PBEsol+SOC predicts that MoCo5 (Cmmm) has a net moment of 0.67 μB/atom. DFT-LDA gives Ga2Fe2La (I4/mmm) a net moment of 0.68 μB/atom. rev-vdW-DF2 predicts that FePt2Ni (P4/mmm) (-1.5% uniaxial strain along [001]) has a net moment of 1.16 μB/atom. GGA-PBEsol gives Ba3FeBi2O9 (P-3m1) (+6.75% shear strain between [11-20] and [1-100]) a net moment of 0.23 μB/atom. GGA-PBEsol gives Mn2As (P4/nmm) a net moment of 1.62 μB/atom. rSCAN gives FeMn (Pm-3m) a net moment of 3.11 μB/atom. HISS predicts that CrCoCu2O4 (C2/m) (-2.4% (001) biaxial strain) has a net moment of 0.00 μB/atom. r2SCAN meta-GGA gives SnMnRb2S4 (I-42m) a net moment of 0.00 μB/atom. GGA-PBEsol gives VCsS2 (C2/c) a net moment of 0.09 μB/atom. HSE06 hybrid DFT gives CoAl4 (R-3m) (remark: doubtful: the run may have ended in a false, metastable or unconverged electronic or spin state) a net moment of 0.29 μB/atom. GGA-PBEsol gives GaCo4Fe3 (P4/mmm) a net moment of 1.77 μB/atom. r²SCAN+SOC gives L12 Mn3Ge a net moment of 2.35 μB/atom. In the lab, Mn3Ge (D0_22, I4/mmm) shows a saturation moment per atom of 0.23 μB (298 K, composition Mn3.4Ge). GGA-PBEsol predicts that Ba2LaRuO6 (P-1) (+1% biaxial strain in the (100) plane, other dimensions held) (remark: not the ground state) has a net moment of 0.30 μB/atom. HSE06 hybrid DFT gives CaMnC2O6 (R-3) a net moment of 0.50 μB/atom. sX-LDA gives RhNiF6 (R-3) (+2.4% equibiaxial strain in (0001), other strain components zero) a net moment of 0.38 μB/atom. r2SCAN meta-GGA gives SnRu2Ba (R-3m) a net moment of 0.38 μB/atom. r²SCAN+rVV10 gives LuNi (Pm-3m) (on the lattice of ScNi) a net moment of 0.00 μB/atom. r2SCAN meta-GGA gives ZnMn3C (Pm-3m) a net moment of 1.96 μB/atom. When it is measured, the saturation moment per atom is 0.942 μB (cubic perovskite, ferromagnetic cubic phase, extrapolated from 231 K). r2SCAN meta-GGA gives RhLi3O4 (Cmmm) (+1% (010) biaxial strain) a net moment of 0.00 μB/atom. WC gives Ti3FeRh2 (P4/mmm) (on the lattice of Zr3FeRh2) a net moment of 0.13 μB/atom. r2SCAN meta-GGA gives Co4NiTa (F-43m) a net moment of 1.04 μB/atom. r2SCAN meta-GGA predicts that Zr6Ga2FeN3 (C2/m) has a net moment of 0.15 μB/atom. HSE06 hybrid DFT predicts that Pt2CoIn (P4/mmm) (on the lattice of Pt2AuIn) has a net moment of 0.53 μB/atom. PBEsol+SOC gives IrDySi3 (I4mm) (-1% strain applied along the [100] axis) a net moment of 0.90 μB/atom.